1. bare (110)-oriented RuO2 surface, ordered monolayer of the thiol C6H6S (R-SH → RS* + H*, R = phenyl, H* on a surface anion), 3.4 molecules per nm², 2 per cell: rev-vdW-DF2 (remark: r2SCAN+rVV10's magnetism here may be an artefact; without spin, though the layer may be magnetic) average number of bonds anchoring the adsorbate to the surface 1 per molecule, mean d(S_mol–Ru_surf) 2.33 Å